Calculated properties

Compound & Symmetry & System & Theory & Remark & Result & observed \\
\hline
AlBaCrO$_{4}$ & C2 & - & PBE+U & - & formation energy per atom -2.87 eV/atom & - \\
Al$_{6}$As$_{3}$PSb$_{2}$ & Pmm2 & - & PBEsol+D3 & - & cell volume per atom 24.3 Å³ per atom & - \\
In$_{2}$N$_{7}$Sc$_{5}$ & C2/m & C2/m order with 38% unlike pairs & PBE0 & - & calculated minimum direct energy gap 3.016 eV & - \\
Cr6CdGe & Pm-3 & +0.8% biaxial strain in the (001) plane & MACE-MPA-0 (machine-learned potential) & - & cell volume per atom 13.0 Å³ per atom & - \\
Li2Cu2SeTe & P4mm & - & PET-OMAD-S (machine-learned potential) & - & modulus of rigidity (Hill average) 18.61 GPa; Hill-averaged Young's modulus 49.12 GPa; elastic stiffness coefficient c$_{11}$ 106.1 GPa; elastic stiffness coefficient c$_{12}$ 8.34 GPa; elastic stiffness coefficient c$_{13}$ 29.69 GPa; elastic stiffness coefficient c$_{33}$ 64.86 GPa & - \\
α-Ge$_{3}$N$_{4}$ & - & -2% biaxial strain in the (0001) plane & DFT-r2SCAN & - & strain energy E$_{s}$ 12.41 meV/atom; avg. in-plane stress (+ = tension) -7.674 GPa & - \\
Ag2CuSn & Pm & +2.4% biaxial strain in the (001) plane & DFT-r2SCAN & - & calculated band gap E$_{g}$ 0.00 eV & - \\
AlGa$_{5}$P$_{6}$ & Cm & +4.5% biaxial strain in the (001) plane & HSE06@PBE & - & calculated band gap E$_{g}$ 1.56 eV & - \\
GeMoSi & I4mm & +1.5% uniaxial strain along [110] & DFT-PBE & - & strain energy E$_{s}$ 3.541 meV/atom; uniaxial stress σ (positive in tension) 5.324 GPa & - \\
CSiSnTa & P3m1 & - & MACE-MPA-0 (machine-learned potential) & without LO-TO splitting & ω$_{max}$(Γ) 734 1/cm & - \\
β-NaFeO2-type MgN$_{2}$Si & - & - & DFT-PBEsol & - & directional harmonic mean hole mass ⟨1/m$_{h}$*⟩⁻¹ 1.404 mₑ & - \\
pyrochlore La2Ti2O7 & Fd-3m & +3% biaxial strain in the (110) plane & DFT-r2SCAN & - & density 5.473 g/cm^3; average nearest-neighbor distance 2.075 Å; shortest La nearest-neighbour distance 2.277 Å; maximum first-shell bond length around lanthanum 2.300 Å; ε$_{zz}$ (z normal to the (110) plane) -2.096 % & unstrained La2Ti2O7 (monoclinic layered perovskite, P21): density = 5.78 g/cm³ (theoretical density from unit cell) \\
pyrochlore Ge$_{2}$In$_{2}$O$_{7}$ & - & -2% biaxial strain in the (001) plane & DFT-r2SCAN & - & density 7.159 g/cm^3; average nearest-neighbor distance 1.929 Å; shortest In nearest-neighbour distance 2.094 Å; maximum first-shell bond length around indium 2.094 Å; ε$_{zz}$ (z normal to the (001) plane) 1.349 % & - \\
Nb3AsP2 & Imm2 & -2% uniaxial strain along [100] & DFT-PBE & - & maximum first-shell bond length around niobium 2.628 Å; average transverse strain 0.734 % & - \\
Ga & Fm-3m & - & DFT-PBE & - & density 6.115 g/cm^3; average nearest-neighbor distance 2.992 Å; cell length a 4.231 Å; d$_{min}$(Ga–any atom) 2.992 Å & Ga (Cmce): density = 5.907 g/cm³ (at STP) \\
BaO$_{6}$SrZr$_{2}$ & Amm2 & - & HSE06@PBE & - & calculated minimum direct energy gap 5.501 eV & - \\
AuC$_{2}$MnO$_{6}$ & R$\bar{3}$ & - & WC & - & DOS within ~0.2 eV of E$_{F}$ 0.376 states/eV per atom; spin polarization near the Fermi level 99.99 %; largest atomic spin magnetic moment 3.416 μB & - \\
BaMnPbSb & Imm2 & - & MACE-MPA-0 (machine-learned potential) & without LO-TO splitting & ω$_{max}$(Γ) 163 1/cm & - \\
Ge$_{4}$Ni$_{3}$Pd & Pm & -0.8% uniaxial strain along [100] & revPBE & - & cell volume per atom 14.8 Å³ per atom & - \\
BiN$_{4}$Sc$_{2}$Ta & P$\bar{6}$m2 & -1.5% uniaxial strain along [1-100] & DFT-PBE & - & cell length a 3.156 Å; unit-cell parameter c 11.27 Å; density 9.063 g/cm^3; average nearest-neighbor distance 2.243 Å; shortest Ta nearest-neighbour distance 2.222 Å; maximum first-shell bond length around tantalum 2.253 Å & - \\
2H-Ag & - & - & DFT-PBEsol & without LO-TO splitting & ω$_{max}$(Γ) 174 1/cm & - \\
Fe$_{2}$PdPt & I4/mmm & - & DFT-PBE & - & DOS within ~0.2 eV of E$_{F}$ 0.689 states/eV per atom; ⟨v$_{F}$⟩ 4.197 10⁵ m/s; spin polarization near the Fermi level -51.87 %; largest atomic spin magnetic moment 3.156 μB & - \\
L12 Pd$_{3}$Pt & - & - & DFT-r2SCAN & - & calculated band gap E$_{g}$ 0.00 eV & - \\
LaLiO$_{6}$TiZr & P2/m & - & MACE-MPA-0 (machine-learned potential) & - & formation energy per atom -3.17 eV/atom & - \\
MnBi2Se4 & - & sheet & DFT-PBEsol & - & largest atomic spin magnetic moment 4.128 μB & - \\
NaLaZn2Cd2P4 & Pm & +1% uniaxial strain along [010] & DFT-PBEsol & - & strain energy E$_{s}$ 0.632 meV/atom; uniaxial stress σ (positive in tension) 1.082 GPa & - \\
Mo$_{2}$NbW & Pm & +1.5% biaxial strain in the (001) plane & DFT-PBE & - & cell volume per atom 16.7 Å³ per atom & - \\
tetragonal ClLaO & - & +4.5% biaxial strain in the (100) plane, other dimensions held & LAK & - & strain energy E$_{s}$ 36.34 meV/atom; avg. in-plane stress (+ = tension) 5.808 GPa & - \\
ordered Ge$_{0.4}$Si$_{0.6}$ & R3m & +1.2% shear strain between [11-20] and [0001] & DFT-PBE & - & average nearest-neighbor distance 2.400 Å; shortest Ge nearest-neighbour distance 2.411 Å; maximum first-shell bond length around germanium 2.429 Å & - \\
3C-SiC & F-43m & +1.5% uniaxial strain along [110] & WC & doubtful: the result may have an error that comes from the set-up or the analysis & m$_{e}$* 0.30 mₑ & unstrained SiC (zincblende, F-43m): electron mass = 0.31 m_e \\
O$_{3}$PbZr & Amm2 & -1% biaxial strain in the (001) plane & HSE06@PBE & - & calculated minimum direct energy gap 3.984 eV & - \\
SbTi & P6$_{3}$/mmc & started as wurtzite & DFT (LDA) & - & DOS within ~0.2 eV of E$_{F}$ 1.396 states/eV per atom; ⟨v$_{F}$⟩ 2.111 10⁵ m/s & - \\